Calculated properties

1. orthorhombic Al₂In₄B₂Sb₇As (#44): DFT-r2SCAN mean distance from Sb to its nearest neighbour 2.457 Å